Calculated properties

Cd4SSe2Te (P1), P1 order with 80% unlike pairs by Stillinger-Weber (force field) => mean atomic volume 28 Å³ per atom